Computed values

At the r2SCAN level, Lu2AgAuO4 (space group P2/m) shows a density of 9.56 g/cm3, a formation energy with respect to competing phases of 32 meV per atom and an E_coh per atom of 5.74 eV per atom.
According to r2SCAN, Ni5GaP (space group P4/mmm) has a density of 8.31 g/cm3, a formation energy with respect to competing phases of -39 meV per atom, an E_coh per atom of 4.66 eV per atom and a DOS at the Fermi level of 0.14 per eV per atom.
At the r2SCAN level, Na2HfF6 (space group P42/mnm) shows a density of 4.31 g/cm3, a formation energy with respect to competing phases of 13 meV per atom and an E_coh per atom of 5.18 eV per atom.
According to r2SCAN, Ti2CuBe3 (space group R-3m) has a density of 4.44 g/cm3, a formation energy with respect to competing phases of -2 meV per atom, an E_coh per atom of 4.34 eV per atom and a DOS at the Fermi level of 0.39 per eV per atom.